- (0001)-oriented Fe7Co2 surface in P-3m1, 7.3 Å film: vdW-DF2 (remark: doubtful: it includes the strain energy of another functional's geometry) surface energy γ 2.60 J m-2
- (110)-oriented SrRhAuGa2 surface in P4/nmm, 4.4 Å film: r2SCAN+D3(BJ)-ATM surface energy γ 1.24 J m-2
- Ti6C5O in C2/m, (010) surface, 13.6 Å film: DFT-HSE06 (remark: doubtful: it includes the strain energy of another functional's geometry) surface energy γ 4.41 J m-2
- (100)-oriented LaScP surface in I4/mmm, 4.2 Å film: rev-vdW-DF2 (remark: doubtful: it includes the strain energy of another functional's geometry) surface energy γ 1.14 J m-2
- (100)-oriented Cs2GeI4 surface in I4/mmm, 5.8 Å film: DFT-PBEsol surface energy γ 0.11 J m-2
- (11-20)-oriented BaAuZnIn surface in R3m, 11.4 Å film: optPBE-vdW (remark: doubtful: it includes the strain energy of another functional's geometry) surface energy γ 0.61 J m-2
- Sc3SiSe2 in Immm, (010) surface, 10.8 Å film: r2SCAN+D3(BJ)-ATM+SOC (remark: doubtful: it includes the strain energy of another functional's geometry) surface energy γ 0.82 J m-2
- CuGaAl in P4/nmm, (100) surface, 10.2 Å film: DFT-PBEsol surface energy γ 1.25 J m-2
- (110)-oriented Zr3CAs surface in Cmcm, 13.3 Å film: DFT-HSE06 (remark: doubtful: it includes the strain energy of another functional's geometry) surface energy γ 2.35 J m-2
- Cs3AuO in P63/mmc, (10-10) surface, 20.1 Å film: vdW-DF3-opt1 (remark: doubtful: it includes the strain energy of another functional's geometry) surface energy γ 0.15 J m-2
- (010)-oriented Pt6NiZn2 surface in Fmmm, 11.2 Å film: PET-OMat-S (machine-learned potential) surface energy γ 1.62 J m-2
- Ni2SnAs in Pmmn, (001) surface, 19.5 Å film: r2SCAN+rVV10 surface energy γ 1.36 J m-2
- (110)-oriented TiNb2Cu surface in P4mm, 4.6 Å film: BEEF-vdW (remark: doubtful: it includes the strain energy of another functional's geometry) surface energy γ 1.99 J m-2
- MgZrAl in P-62m, (10-10) surface, 13.6 Å film: DFT (LDA) (remark: doubtful: it includes the strain energy of another functional's geometry) surface energy γ 1.67 J m-2
- (11-20)-oriented BaNi2Si surface in R-3m, 12.0 Å film: DFT-HSE06 (remark: doubtful: it includes the strain energy of another functional's geometry) surface energy γ 0.97 J m-2
- Cd4HgSeTe4 in Imm2, (100) surface, 9.1 Å film: DFT-HSE06 surface energy γ 0.20 J m-2
- (100)-oriented Sr2NiH5 surface in I4mm, 5.2 Å film: SOGGA (remark: doubtful: it includes the strain energy of another functional's geometry) surface energy γ 0.74 J m-2
- (110)-oriented Ta5WRu4 surface in P4/mmm, 4.5 Å film: DFT-PBEsol surface energy γ 2.51 J m-2
- (11-20)-oriented CdZn2Se2Te surface in P3m1, 8.4 Å film: DFT-HSE06 surface energy γ 0.26 J m-2
- (11-20)-oriented Ga3PSb2 surface in P3m1, 8.3 Å film: DFT-PBEsol surface energy γ 0.52 J m-2
- (110)-oriented ScTi4Ir5 surface in P4/mmm, 4.2 Å film: DFT-r2SCAN surface energy γ 2.15 J m-2
- NbW3 in Fm-3m, (110) surface, 9.0 Å film: optB86b-vdW (remark: doubtful: it includes the strain energy of another functional's geometry) surface energy γ 3.39 J m-2
- (010)-oriented AuSnSbTe3 surface in P21/m, 4.3 Å film: DFT-HSE06 (remark: doubtful: it includes the strain energy of another functional's geometry) surface energy γ 0.10 J m-2
- (100)-oriented TiVAs surface in P4/nmm, 7.1 Å film: DFT-r2SCAN surface energy γ 2.07 J m-2
- (0001)-oriented Pd3AuSb8 surface in R-3, 11.3 Å film: r2SCAN+SOC (remark: doubtful: it includes the strain energy of another functional's geometry) surface energy γ 0.91 J m-2
- (110)-oriented LaYAg2 surface in Fm-3m, 10.4 Å film: r2SCAN+SOC (remark: doubtful: it includes the strain energy of another functional's geometry) surface energy γ 0.91 J m-2
- (010)-oriented SrSO3 surface in P21/m, 5.3 Å film: DFT (LDA) (remark: doubtful: it includes the strain energy of another functional's geometry) surface energy γ 0.77 J m-2
- Ge2Bi2Se5 in Cm, (010) surface, 11.5 Å film: r2SCAN+rVV10 (remark: doubtful: it includes the strain energy of another functional's geometry) surface energy γ 0.26 J m-2
- (100)-oriented Y4SiSe3 surface in I4/mmm, 11.4 Å film: MACE-MPA-0 (machine-learned potential) surface energy γ 0.62 J m-2
- GaF3 in R-3c, (10-10) surface, 5.8 Å film: DFT-r2SCAN surface energy γ 0.86 J m-2
- (10-11)-oriented Zr2C surface in R-3m, 11.3 Å film: DFT-HSE06 (remark: doubtful: it includes the strain energy of another functional's geometry) surface energy γ 2.31 J m-2
- (100)-oriented CaMnOS surface in Cmc21, 3.7 Å film: r2SCAN+rVV10 (remark: not the ground state; doubtful: it includes the strain energy of another functional's geometry) surface energy γ 0.91 J m-2